| Compound | Symmetry | Case | Method | Remark | Formation energy of one of the two kink types [meV] |
|---|---|---|---|---|---|
| cubic molybdenum (Mo) | Im-3m, No. 229 | step kink (step edge ∥ [-111]) on the (211) surface, from the unreconstructed (15 5 8) vicinal surface, kink spacing 8.1 Å, terrace width 10.6 Å | GGA-PBEsol | not checked against measurements; not converged with the slab's thickness or the k-mesh; depends on the convention for the step's length, here its perpendicular projection | 340 |